{"formula": "a-InGaZnO (In:Ga:Zn = 1:4:1)", "case": "Ga atom (bonded to 4 O; 3.82 Å from the defect) at an O vacancy (charge 0; the missing O was bonded to 3 Ga; nearest metals Ga at 1.2 Å, Ga at 1.7 Å, Ga at 3.0 Å, Zn at 3.1 Å and Ga at 3.5 Å)", "xc": "r2SCAN", "remark": "such values missed their lab check; a learned potential made the glass", "C_Q(⁷¹Ga) [MHz]": 20.6, "quadrupolar asymmetry": 0.45}
{"formula": "a-InGaZnO (In:Ga:Zn = 2:3:1)", "case": "Ga atom (bonded to 5 O at 1.87 to 2.01 Å), defect-free, melt-quenched sample 3", "xc": "HSE06 on r²SCAN geometries", "remark": "such values missed their lab check; a learned potential made the glass", "C_Q(⁷¹Ga) [MHz]": -7.7}
{"formula": "non-crystalline In-Ga oxide of metal composition In:Ga = 1:2", "case": "Ga atom (bonded to 5 O at 1.84 to 2.10 Å), defect-free, melt-quenched sample 4", "xc": "r2SCAN", "remark": "such values missed their lab check; a learned potential made the glass", "C_Q(⁷¹Ga) [MHz]": 16.9, "quadrupolar asymmetry": 0.64}
{"formula": "a-InGaZnO (In:Ga:Zn = 2:1:2)", "case": "Ga atom (bonded to 4 O; 3.61 Å from the defect) at interstitial H (charge -1; as a hydroxyl; nearest metals In at 2.6 Å, In at 2.6 Å, Zn at 2.8 Å, In at 2.9 Å and Zn at 3.1 Å)", "xc": "HSE06 on r²SCAN geometries", "remark": "such values missed their lab check; a learned potential made the glass; it may ionize in a larger cell; metals trap two of the electrons, and in HSE06 such forms are almost never as stable as charge +1", "C_Q(⁷¹Ga) [MHz]": 30.4}
{"formula": "InGaZnO4 (amorphous, quench rate = 3 K/ps)", "case": "Ga atom (bonded to 5 O; 2.55 Å from the defect) at an O vacancy holding one H (charge +1; as H on metal; the missing O was bonded to 1 In, 1 Ga and 1 Zn; nearest metals Zn at 1.8 Å, In at 2.0 Å, Ga at 2.5 Å, Ga at 3.3 Å and In at 3.7 Å)", "xc": "LAK on r²SCAN geometries", "remark": "such values missed their lab check; a learned potential made the glass", "C_Q(⁷¹Ga) [MHz]": 21.6}
{"formula": "non-crystalline Ga-Zn oxide of metal composition Ga:Zn = 5:1", "case": "Ga atom (bonded to 5 O; 2.55 Å from the defect) at interstitial H (charge -1; as a hydroxyl; nearest metals Ga at 2.4 Å, Ga at 2.5 Å, Ga at 2.5 Å, Ga at 2.7 Å and Ga at 2.9 Å)", "xc": "r2SCAN", "remark": "such values missed their lab check; a learned potential made the glass; metals trap two of the electrons; includes a lasting rearrangement of the glass", "C_Q(⁷¹Ga) [MHz]": 20.6, "quadrupolar asymmetry": 0.72}
{"formula": "Ga2O3 (amorphous)", "case": "Ga atom (bonded to 5 O; 2.42 Å from the defect) at interstitial H (charge +1; as a hydroxyl; nearest metals Ga at 2.4 Å, Ga at 2.4 Å, Ga at 2.6 Å, Ga at 2.7 Å and Ga at 3.4 Å)", "xc": "HSE06 on r²SCAN geometries", "remark": "such values missed their lab check; a learned potential made the glass", "C_Q(⁷¹Ga) [MHz]": 15.8}
{"formula": "amorphous Ga-Zn oxide (Ga:Zn = 2:1)", "case": "Ga atom (bonded to 5 O; 3.60 Å from the defect) at an O vacancy holding one H (charge +1; as H on metal; the missing O was bonded to 2 Ga and 1 Zn; nearest metals Ga at 1.7 Å, Zn at 1.8 Å, Ga at 3.0 Å, Zn at 3.3 Å and Ga at 3.5 Å)", "xc": "r2SCAN", "remark": "such values missed their lab check; a learned potential made the glass; the sign means little, as η is near 1", "C_Q(⁷¹Ga) [MHz]": -11.3, "quadrupolar asymmetry": 0.99}
{"formula": "non-crystalline Ga-Zn oxide of metal composition Ga:Zn = 1:1", "case": "Ga atom (bonded to 4 O; 4.00 Å from the defect) at an O vacancy with one H 2.4 Å away (charge -1; as H on metal; the missing O was bonded to 1 Ga and 2 Zn; the metals nearest to the vacant site are Ga at 1.4 Å, Zn at 1.6 Å, Zn at 1.7 Å, Ga at 3.3 Å and Ga at 3.4 Å)", "xc": "r2SCAN", "remark": "such values missed their lab check; a learned potential made the glass; metals trap two of the electrons", "C_Q(⁷¹Ga) [MHz]": -12.9, "quadrupolar asymmetry": 0.83}
{"formula": "amorphous In-Ga-Zn oxide (In:Ga:Zn = 1:2:1)", "case": "Ga atom (bonded to 4 O; 3.80 Å from the defect) at interstitial H (charge -1; as H on metal; nearest metals Ga at 1.7 Å, In at 2.1 Å, Zn at 3.5 Å, Ga at 3.6 Å and Ga at 3.8 Å)", "xc": "r2SCAN", "remark": "such values missed their lab check; a learned potential made the glass; usually not the lowest form at this charge; includes a lasting rearrangement of the glass", "C_Q(⁷¹Ga) [MHz]": -16.5, "quadrupolar asymmetry": 0.72}
{"formula": "non-crystalline Ga-Zn oxide of metal composition Ga:Zn = 1:2", "case": "Ga atom (neighbours O at 1.90, 1.91, 1.97 and 2.08 Å; H at 1.59 Å; nearest metal Ga at 2.90 Å; 1.59 Å from the defect) at an O vacancy holding two H (charge +2; as one H on metal and a hydroxyl; the missing O was bonded to 2 Ga and 1 Zn; nearest metals Ga at 1.9 Å, Ga at 1.9 Å, Ga at 2.9 Å, Zn at 3.0 Å and Zn at 3.3 Å)", "xc": "HSE06 on r²SCAN geometries", "remark": "such values missed their lab check; a learned potential made the glass", "C_Q(⁷¹Ga) [MHz]": 17.1, "quadrupolar asymmetry": 0.86}
{"formula": "non-crystalline In-Ga oxide of metal composition In:Ga = 1:5", "case": "Ga atom (bonded to 4 O; 3.92 Å from the defect) at an O vacancy holding one H (charge +1; as H on metal; the missing O was bonded to 3 Ga; nearest metals Ga at 1.9 Å, Ga at 2.2 Å, Ga at 2.5 Å, Ga at 3.4 Å and Ga at 3.4 Å)", "xc": "HSE06 on r²SCAN geometries", "remark": "such values missed their lab check; a learned potential made the glass; includes a lasting rearrangement of the glass", "C_Q(⁷¹Ga) [MHz]": -23.3}
{"formula": "a-InGaZnO (In:Ga:Zn = 1:3:2)", "case": "Ga atom (bonded to 4 O; 3.28 Å from the defect) at an O vacancy (charge +2; the missing O was bonded to 2 Ga and 1 Zn; nearest metals Ga at 1.9 Å, Zn at 2.6 Å, Ga at 2.6 Å, Ga at 3.3 Å and Zn at 3.4 Å)", "xc": "HSE06 on r²SCAN geometries", "remark": "such values missed their lab check; a learned potential made the glass", "C_Q(⁷¹Ga) [MHz]": -18.9}
{"formula": "amorphous In-Ga-Zn oxide (In:Ga:Zn = 3:2:1)", "case": "Ga atom (bonded to 5 O; 3.36 Å from the defect) at interstitial H (charge -1; as H on metal; nearest metals In at 1.8 Å, In at 1.9 Å, Ga at 2.9 Å, Ga at 3.0 Å and Ga at 3.1 Å)", "xc": "r2SCAN", "remark": "such values missed their lab check; a learned potential made the glass; usually not the lowest form at this charge; includes a lasting rearrangement of the glass", "C_Q(⁷¹Ga) [MHz]": 4.9, "quadrupolar asymmetry": 0.80}
{"formula": "amorphous In-Ga oxide (In:Ga = 3:1)", "case": "Ga atom (bonded to 4 O at 1.80 to 1.93 Å), defect-free, quenched sample 5", "xc": "r2SCAN", "remark": "such values missed their lab check; a learned potential made the glass", "C_Q(⁷¹Ga) [MHz]": 24.1, "quadrupolar asymmetry": 0.25}
{"formula": "amorphous In-Ga-Zn oxide (In:Ga:Zn = 3:1:1)", "case": "Ga atom (bonded to 4 O at 1.82 to 1.87 Å), defect-free, quenched sample 6", "xc": "HSE06 on r²SCAN geometries", "remark": "such values missed their lab check; a learned potential made the glass", "C_Q(⁷¹Ga) [MHz]": 16.6}